orthorhombic La2RuSn4 (Amm2), 99Ru Mössbauer spectrum by DFT-r2SCAN -> isomer shift against Ru metal (Ru) -0.49 mm/s, quadrupole coupling (Ru) -0.27 mm/s, field gradient Vzz (Ru) -3.45 ×10²¹ V/m², field gradient's asymmetry (Ru) 0.23
V2CoIrSi2 (Pm) by DFT-r2SCAN -> hole mass (along b) 1.1 m_e, hole mass (at 10° from a) 1.1 m_e, hole mass (at 10° from the normal to the ab plane) 1.8 m_e
monoclinic C7H5BrO2 (C2/c) by r²SCAN+rVV10 shifted to the HSE06 gap -> refractive index at 589 nm (along b) 1.68, refractive index at 589 nm (perpendicular to the ab plane) 1.89, refractive index at 589 nm (along a) 2.09
trigonal MoCl4 (P-31m) by DFT-HSE06 -> computed band gap 1.49 eV
orthorhombic Y3Rh7P2 (Cmmm) by DFT-r2SCAN -> nearest neighbours (Rh–P) 2.25 Å, nearest neighbours (Y–Rh) 2.84 Å
hexagonal Zr3NiPdAuAl3 (P-6) by DFT-r2SCAN -> nearest neighbours (Ni–Al) 2.54 Å, nearest neighbours (Pd–Al) 2.63 Å, nearest neighbours (Au–Al) 2.65 Å, nearest neighbours (Zr–Ni) 2.71 Å
tetragonal Sc5SnGe2 (I4/mcm) by DFT-r2SCAN -> resistivity times mean free path along worst axis 35.8 ×10⁻¹⁶ Ω m², spin polarisation of current 16 %
monoclinic EuAsO2Br (P21/m) by DFT-r2SCAN -> mean Bader basin volume (Eu) 19.6 Å³, mean Bader basin volume (As) 16.8 Å³, mean Bader basin volume (O) 14.1 Å³, mean Bader basin volume (Br) 38.4 Å³